crystal & system & method & remark & C–O distance in the transition state, breaking bond [Å] & rigid-slab imaginary frequency at the first-order saddle point, given as a positive number [cm-1] & net QTAIM charge on the adsorbate in the transition state [e] & ΔE_ZPE‡ for the forward reaction [eV] \\
\hline
decomposition of surface-bound CCO to surface-bound C2 and oxygen adatom on Mo(110) & - & rev-vdW-DF2 & - & 1.58 & 433 & -1.91 & -0.04 \\
the reaction CH3OH* → CH3* + OH* on Rh(111) & - & rev-vdW-DF2 & - & 1.94 & 564 & -0.13 & -0.13 \\
the reaction CH3C(O)2CHC(CH3)O* → acac* + O* on Ru(10-11) & acac: acetylacetonate & rev-vdW-DF2 & - & 1.94 & 274 & -1.51 & -0.05 \\
CH₃O* → CH₃* + O* on the Al-terminated RuAl(100) surface & - & rev-vdW-DF2 & - & 2.23 & 366 & -1.53 & -0.15 \\
the reaction CH3O* → CH3* + O* on Al/Ir-terminated IrAl(110) & - & rev-vdW-DF2 & - & 2.02 & 566 & -1.10 & -0.11 \\
decomposition of surface-bound CH₃CO to surface-bound CH₃C and oxygen adatom on Pt(111) & - & rev-vdW-DF2 & - & 1.94 & 492 & -0.53 & -0.07 \\
the reaction CH2CHCHCH2O* → CH2CHCHCH2* + O* on Ir(211) & - & rev-vdW-DF2 & - & 2.20 & 249 & -0.55 & -0.08 \\
the reaction COOH* → CO* + OH* on Co(0001) & - & rev-vdW-DF2 & the saddle is mainly another motion than the bond's breaking & 1.50 & 55 & -0.48 & -0.05 \\
CH₃N(CH₃)CH₂CH(CH₂)O* → CH₃N(CH₃)CH₂CHCH₂* + O* on the Al-terminated θ-CuAl₂(001) surface & - & rev-vdW-DF2 & - & 1.86 & 338 & -1.89 & -0.06 \\
reaction CH₃OH* → CH₃* + OH* on Si-terminated IrSi(011) (axes b < a < c) & - & rev-vdW-DF2 & - & 2.20 & 350 & -0.51 & -0.14 \\
decomposition of surface-bound CH₃C(O)N to surface-bound CH₃CN and oxygen adatom on Cu(111) & - & rev-vdW-DF2 & - & 1.77 & 385 & -1.03 & -0.06 \\
the reaction CH3OH* → CH3* + OH* on Si-terminated C54-TiSi2(111) & - & rev-vdW-DF2 & a structure isn't fully relaxed & 2.40 & 107 & -0.73 & -0.18 \\